Simulation summary

[PBEsol] FrK4Br5 (Immm), +1.2% uniaxial strain along [010]: lowest Γ-point phonon frequency excluding acoustic modes (imaginary reported as negative) = 26.67 cm⁻¹, mean high-frequency relative permittivity = 2.643, orientationally averaged refractive index in the long-wavelength limit = 1.626
[SevenNet-l3i5 (machine-learned potential)] Mg2 O8 Sn1 W1 Zn2 (C2/m): lowest Γ-point phonon frequency excluding acoustic modes (imaginary reported as negative) = 98.84 cm⁻¹
[PET-OMAD-S (machine-learned potential)] Nb2V3Al (R-3m): lowest Γ-point phonon frequency excluding acoustic modes (imaginary reported as negative) = 123.8 cm⁻¹
[r2SCAN] KNaBa2Br6 (R3), -0.75% biaxial strain in the (0001) plane: lowest Γ-point phonon frequency excluding acoustic modes (imaginary reported as negative) = 39.44 cm⁻¹, mean high-frequency relative permittivity = 2.671, orientationally averaged refractive index in the long-wavelength limit = 1.634, birefringence (ne − no) = -0.007
[r2SCAN] ordered In₀.₅Ga₀.₅As₀.₂₅Sb₀.₇₅ (P-4m2), lattice parameters set to In₂Al₂AsSb₃ values: lowest Γ-point phonon frequency excluding acoustic modes (imaginary reported as negative) = 44.87 cm⁻¹
[r2SCAN] ordered Ge₀.₅Sn₀.₅S₀.₇₅Se₀.₂₅ (R3m), under +1.12% shear between [1-100] and [0001] (remark: doubtful: it relaxed to a cell whose proportions differ from the given one's by over 8%): lowest Γ-point phonon frequency excluding acoustic modes (imaginary reported as negative) = 39.32 cm⁻¹
[PBEsol] Nb3Mo4 (R-3m): lowest Γ-point phonon frequency excluding acoustic modes (imaginary reported as negative) = 165.2 cm⁻¹, phonon-limited basal-plane resistivity at room temperature = 4.735 μΩ·cm, phonon-limited electrical resistivity ρc at room temperature = 5.736 μΩ·cm, dimensionless electron–phonon coupling λel-ph = 0.259, electronic mean free path ℓ at room temperature = 17.59 nm
[PET-OMat-S (machine-learned potential)] Li2 S1 Se2 Si1 (Imm2): lowest Γ-point phonon frequency excluding acoustic modes (imaginary reported as negative) = 51.46 cm⁻¹
[PBEsol] Ge2 Pb1 Sn1 (Pmc2₁), ε_biax = +1.6% in the (001) plane: lowest Γ-point phonon frequency excluding acoustic modes (imaginary reported as negative) = 25.40 cm⁻¹
[r2SCAN+D3(BJ)] C1 Ca1 F1 O3 Rb1 (P-6m2): lowest Γ-point phonon frequency excluding acoustic modes (imaginary reported as negative) = 80.15 cm⁻¹, mean high-frequency relative permittivity = 2.404, orientationally averaged refractive index in the long-wavelength limit = 1.550, birefringence (ne − no) = -0.112
[PBEsol] Co7In (Fm-3m), on the lattice of Rh7In: lowest Γ-point phonon frequency excluding acoustic modes (imaginary reported as negative) = -114.7 cm⁻¹
[PBEsol] dititanium carbide (P-3m1): lowest Γ-point phonon frequency excluding acoustic modes (imaginary reported as negative) = 258.0 cm⁻¹
[r2SCAN] Rb3AlGa2O6 (C2/m): lowest Γ-point phonon frequency excluding acoustic modes (imaginary reported as negative) = 74.33 cm⁻¹, mean high-frequency relative permittivity = 3.564, orientationally averaged refractive index in the long-wavelength limit = 1.888
[PET-OMAD-S+D3(BJ) (machine-learned potential)] In1 S1 Sb1 Se2 (P3m1), under +1.5% shear between [11-20] and [1-100]: lowest Γ-point phonon frequency excluding acoustic modes (imaginary reported as negative) = 46.84 cm⁻¹
[PBEsol] Co2Ni2GeSi (P4mm), on the lattice of Pd2Ni2GeSi: lowest Γ-point phonon frequency excluding acoustic modes (imaginary reported as negative) = 61.60 cm⁻¹
[HSE06] Pb1 S1 Se2 Te1 Zn3 (Cm): lowest Γ-point phonon frequency excluding acoustic modes (imaginary reported as negative) = 53.27 cm⁻¹
[HSE06+D3] C1 S14 (R-3m), at a pressure of 1.5 GPa: lowest Γ-point phonon frequency excluding acoustic modes (imaginary reported as negative) = 31.41 cm⁻¹
[Hartree-Fock] Ag1 Ga1 Se4 Zn2 (I-42m), uniaxial [110] strain of -1.2%: lowest Γ-point phonon frequency excluding acoustic modes (imaginary reported as negative) = 56.83 cm⁻¹
[r2SCAN] Al1 Cd1 In1 O4 (Imma): lowest Γ-point phonon frequency excluding acoustic modes (imaginary reported as negative) = 110.5 cm⁻¹, mean phonon thermal conductivity κph at a temperature of 300 K = 12.87 W/(m K), Tr(κL)/3 at room temperature with zero isotopic mass variance = 13.03 W/(m K)
[PBEsol] Fe1 Hf1 In1 Ir1 (F-43m), ε_biax = -2.4% in the (110) plane: lowest Γ-point phonon frequency excluding acoustic modes (imaginary reported as negative) = 159.9 cm⁻¹
[PBEsol] hexagonal Pd2Ge (P-62m), +5.4% shear strain between [0001] and [11-20]: lowest Γ-point phonon frequency excluding acoustic modes (imaginary reported as negative) = 60.22 cm⁻¹
[LDA] ordered Hg₀.₅Zn₀.₅S (I-42d), at a pressure of 4.5 GPa: lowest Γ-point phonon frequency excluding acoustic modes (imaginary reported as negative) = -27.97 cm⁻¹
[GFN1-xTB (tight binding)] ordered In₀.₅Ga₀.₂₅Al₀.₂₅P (Pm), uniaxial [010] strain of -2%: lowest Γ-point phonon frequency excluding acoustic modes (imaginary reported as negative) = 42.85 cm⁻¹
[EAM (force field)] Al1 Pt6 Ta1 (P4/mmm): lowest Γ-point phonon frequency excluding acoustic modes (imaginary reported as negative) = 65.05 cm⁻¹